Calculated properties

We ran r2SCAN+rVV10 on one Ru adatom on strained Cu(100) (εxx = εyy = +3%) (remark: the adatom is metastable, as it's lower once it enters or rearranges the surface) and found that its place-exchange energy with a surface atom is -0.652 eV.
When an O atom (bonded to 2 In and 1 Zn; to 3 In and 1 Zn without the defect; 2.44 Å from the defect) at an O vacancy holding one H (charge +1; as H on metal; the missing O was bonded to 2 In and 1 Zn; nearest metals Zn at 1.8 Å, In at 2.1 Å, Zn at 2.7 Å, In at 2.7 Å and Zn at 2.9 Å) in a-InZnO (In:Zn = 1:3) is calculated with HSE06 on r2SCAN geometries (remark: such values missed their lab check; a learned potential made the glass; includes a lasting rearrangement of the glass), the ¹⁷O quadrupole coupling C_Q (eQV_zz/h) is 4.01 MHz.
When the reaction Si-N + NH3 → Si-NH2 + H-N of one molecule with one Si-N bond in hydrogenated amorphous silicon carbon nitride (SiCN:H) with 39 at.% H (model composition Si36N22C28H54) (one bond selected for low product energy, r = 1.79 Å, CN(attacked Si) = 4 N, CN(leaving N) = 3 Si, angles to the bond at the leaving atom 112° and 127°) is calculated with PBE0-D3(BJ) on r2SCAN+rVV10 geometries (remark: not checked against measurements; the glass is a bond-switching model), the encounter complex energy relative to the infinitely separated molecule and glass is -0.39 eV.
We ran HISS on near-interface oxygen vacancy in a-SiO2/a-InGaZnO4, structural model 2 (1.3 Å into the amorphous InGaZnO4 from interface 2, total charge 0, reaction: the O vacancy + H2 → 2 H on its cations) (remark: one path at one site in one model; an end point may not be fully relaxed; more than one step, with one saddle converged; not checked against measurements) and found that its apparent activation energy relative to the separated neutral site and gas-phase H2 is 1.77 eV.
When Mo(CH2CHCH2)Cp(CO)2 adsorbed on Mo(110) precovered with 1.1 (Cp) per nm² (1.75 nm² cell) is calculated with optB88-vdW//rev-vdW-DF2 (remark: the same calculation in rev-vdW-DF2 missed its lab check on clean surfaces; it may split as it lands), the chemisorption or physisorption energy (negative if bound) is -4.83 eV and the E_ads − E_ads(clean surface), positive if weaker is 0.02 eV.
When the gas-phase reaction e + OsF5 → OsF4 + F⁺ + 2e is calculated with ωB97M-V//ωB97X-D3(BJ) (remark: not checked against measurements; a ground state's spin is unsure), the thermochemical threshold at 0 K is 20.54 eV.
We ran r2SCAN-D4//ωB97X-D3(BJ) on gaseous Ta(OEt)2 (name: diethoxotantalum) (remark: not checked against measurements; a ground state's spin is unsure) and found that its vertical ionization potential is 6.54 eV, its adiabatic ionisation energy is 6.34 eV, its VEA is 0.13 eV, its adiabatic electron affinity (AEA) is 0.20 eV and its first VDE of the corresponding monoanion is 0.28 eV.
We ran RPBE on silver impurity diffusion along the Σ7 [-111](321) STGB of FCC gold (remark: the same calculation in r2SCAN missed its lab check; may depend on the cell's width) and found that its change in diffusion activation energy from bulk to boundary (direction of lowest activation energy) is -0.19 eV and its ΔQ + E_seg for the direction of lowest activation energy, with ΔQ = Qgb − Q_bulk is -0.20 eV.
We ran ωB97X-D3(BJ) on the product complex of the gas-phase ligand exchange Pt(acac)2 + AlH(CH3)2 → PtH(acac) + Al(acac)(CH3)2 (singlet; acac: acetylacetonate) and found that its Al-O internuclear distance for the bond formed in going from reactants to products is 1.85 Å and its Mayer bond order for the aluminum–oxygen bond established in the course of the reaction is 1.29.
We ran DFT (r2SCAN) on a Zn atom (bonded to 4 O at 1.86 to 2.15 Å) in amorphous In-Ga-Zn-O (In:Ga:Zn = 1:3:2) (pristine, quenched model 1) (remark: such values missed their lab check; a learned potential made the glass; the sign means little, as η is near 1) and found that its zinc-67 quadrupolar coupling C_Q is 24.6 MHz and its quadrupolar asymmetry parameter ηQ is 0.99.
We ran RPBE on r2SCAN+rVV10 geometries on single Cs atom on freestanding monolayer 1H-WS2 with a V_W defect (remark: not checked against measurements) and found that its through-sheet diffusion barrier from where the atom lands is 6.58 eV.
When SiGe (F-43m) at 6.25% N occupancy of the Ge site (1.5×10²¹ N atoms per cm³) (chemically ordered alloy, ordered neutral dopants, lattice constants fixed at pristine r2SCAN values, dopant site symmetry 3m, SOC neglected) is calculated with DFT (r2SCAN) (remark: not checked against measurements; another form is close in energy, and other methods may prefer it), the total magnetic moment per dopant is 1 Bohr magnetons, the N local moment is 0.06 Bohr magnetons and the spin magnetic moment on the atoms coordinating N is 0.24 Bohr magnetons.